Formula; Symmetry; System; Method; Remark; Result
Au7AgSn2Sb2; C2/m, no. 12; neutral Au vacancy (12-fold site), 24-atom simulation cell; BEEF-vdW; -; electronic DOS in a window of about ±0.4 eV centered on the Fermi energy 0.416 states/eV per atom
Pd3Au8; C2/m, no. 12; neutral Pd vacancy (next to 11 Au and 1 Pd), 33-atom simulation cell; DFT-HSE06; -; electronic DOS in a window of about ±0.4 eV centered on the Fermi energy 0.237 states/eV per atom
Ta3In2Se6; C2, no. 5; neutral In vacancy, 33-atom simulation cell; DFT-HSE06; -; electronic DOS in a window of about ±0.4 eV centered on the Fermi energy 0.311 states/eV per atom
Mg2Y3Al; P-3m1; Cd substituting for Mg, 1 in 12; optPBE-vdW; -; electronic DOS in a window of about ±0.4 eV centered on the Fermi energy 0.871 states/eV per atom
TiTa2VSi8; C2; neutral Si vacancy (next to 2 Si, 4 Ta and 2 V), 36-atom cell; DFT-r2SCAN; -; "electronic DOS in a window of about ±0.4 eV centered on the Fermi energy 0.373 states/eV per atom; spin polarization around the Fermi energy 4.34 %; total magnetic moment per cell 1.454 μ_B; maximum spin magnetic moment on a single atom 0.587 μ_B"
Zr6IrTe2; P31m, no. 157; neutral Ir antisite on the Te site, 27-atom simulation cell; r²SCAN+rVV10; -; electronic DOS in a window of about ±0.4 eV centered on the Fermi energy 0.759 states/eV per atom
Ta3Sn; Pm-3n; Bi substituting for Sn, 25% Bi; DFT (LDA); -; electronic DOS in a window of about ±0.4 eV centered on the Fermi energy 0.943 states/eV per atom
Ba6PtNi; P-31c, no. 163; Co substitutional on Pt, substitution level 1/4; DFT-HSE06; -; electronic DOS in a window of about ±0.4 eV centered on the Fermi energy 0.698 states/eV per atom
Heusler NbRu2Al; -; Au substitutional on Nb, substitution level 1/8; DFT (LDA); -; electronic DOS in a window of about ±0.4 eV centered on the Fermi energy 0.303 states/eV per atom
NbSnS2Se2; P-3m1, no. 164; Bi substitutional on Sn, substitution level 1/4; HISS; -; electronic DOS in a window of about ±0.4 eV centered on the Fermi energy 0.316 states/eV per atom
Mg2AuIn; P4/mmm, no. 123; -; r²SCAN+D3(BJ)+SOC; -; electronic DOS in a window of about ±0.4 eV centered on the Fermi energy 0.326 states/eV per atom
Sr2SnGe2; P4/mbm, no. 127; neutral Ge vacancy, 30-atom simulation cell; DFT-HSE06; -; electronic DOS in a window of about ±0.4 eV centered on the Fermi energy 0.352 states/eV per atom
1T-silicon ditelluride; -; -; TASK; doubtful; electronic DOS in a window of about ±0.4 eV centered on the Fermi energy 0.247 states/eV per atom
FeSi-type PdAl; -; Pt substitutional on Pd, substitution level 1/16; r²SCAN+rVV10; -; electronic DOS in a window of about ±0.4 eV centered on the Fermi energy 0.256 states/eV per atom
Ta3Pd; Pm-3n; neutral C interstitial, 32-atom cell; r²SCAN-L; -; electronic DOS in a window of about ±0.4 eV centered on the Fermi energy 0.903 states/eV per atom
Hf3Zr4CN6; P1, no. 1; neutral N vacancy (site 2 of 6), 28-atom simulation cell; DFT-HSE06; -; electronic DOS in a window of about ±0.4 eV centered on the Fermi energy 0.248 states/eV per atom
HfSeTe; Pm; P substituting for Se (site 2 of 4), 1 in 8; HSE06+D3(BJ); -; electronic DOS in a window of about ±0.4 eV centered on the Fermi energy 0.161 states/eV per atom
Ta4NbW; P4/mmm, no. 123; -; vdW-DF; -; electronic DOS in a window of about ±0.4 eV centered on the Fermi energy 1.157 states/eV per atom
TaRu2Fe; Fm-3m; neutral Ru-on-Ta antisite, 32-atom cell; WC; -; "electronic DOS in a window of about ±0.4 eV centered on the Fermi energy 0.869 states/eV per atom; spin polarization around the Fermi energy -19.89 %; total magnetic moment per cell 34.68 μ_B; maximum spin magnetic moment on a single atom 3.166 μ_B"
Hf2ZrTi5N8; R3m, no. 160; -; optB88-vdW; -; electronic DOS in a window of about ±0.4 eV centered on the Fermi energy 0.390 states/eV per atom
MoWNi6Ga4; I4/mmm; -; DFT-r2SCAN; -; "electronic DOS in a window of about ±0.4 eV centered on the Fermi energy 0.641 states/eV per atom; mixing enthalpy with respect to P4/mmm WNi3Ga2 and P4/mmm MoNi3Ga2 -1.304 meV atom⁻¹"
MnFe4Co2; Fmm2; Ru substituting for Fe (next to 6 Fe and 2 Mn), 12.5% Ru; DFT-r2SCAN; doubtful; "electronic DOS in a window of about ±0.4 eV centered on the Fermi energy 0.588 states/eV per atom; spin polarization around the Fermi energy -17.72 %; total magnetic moment per cell 30.31 μ_B; maximum spin magnetic moment on a single atom 3.291 μ_B"
platinum (Pt); I4/mmm, no. 139; Y at a substitutional site, substitution level 1/36; MS-PBEl; -; electronic DOS in a window of about ±0.4 eV centered on the Fermi energy 1.374 states/eV per atom
TiHf6Zr2; Amm2, no. 38; -; DFT-r2SCAN; -; "electronic DOS in a window of about ±0.4 eV centered on the Fermi energy 0.891 states/eV per atom; mixing enthalpy with respect to P6/mmm TiZr8 and P6/mmm TiHf8 -11.30 meV atom⁻¹"
famatinite-type Cu3AsSe4; -; -; N12; -; electronic DOS in a window of about ±0.4 eV centered on the Fermi energy 0.344 states/eV per atom
HfTaFe4; F-43m, no. 216; -; rev-vdW-DF2; -; "electronic DOS in a window of about ±0.4 eV centered on the Fermi energy 1.127 states/eV per atom; spin polarization around the Fermi energy -19.81 %; maximum spin magnetic moment on a single atom 1.586 μ_B"
VPtPd6; P4/mmm, no. 123; -; DFT-HSE06; -; "electronic DOS in a window of about ±0.4 eV centered on the Fermi energy 0.722 states/eV per atom; spin polarization around the Fermi energy 34.27 %; maximum spin magnetic moment on a single atom 2.085 μ_B"
Pt2NiCuAl6; Cm, no. 8; Au substitutional on Pt (next to 8 Al, 2 Cu and 1 Pt), substitution level 1/6; HISS; -; electronic DOS in a window of about ±0.4 eV centered on the Fermi energy 0.152 states/eV per atom
Sr2CoPtN; P4/mmm, no. 123; -; DFT-r2SCAN; -; electronic DOS in a window of about ±0.4 eV centered on the Fermi energy 0.429 states/eV per atom
MgNiAu6; P4/mmm; -; GAM; -; electronic DOS in a window of about ±0.4 eV centered on the Fermi energy 0.453 states/eV per atom
Ta5Nb4; Fmmm, no. 69; -; DFT-HSE06; -; electronic DOS in a window of about ±0.4 eV centered on the Fermi energy 1.083 states/eV per atom
BaNiSi2; P2_1/m, no. 11; -; N12; -; electronic DOS in a window of about ±0.4 eV centered on the Fermi energy 0.601 states/eV per atom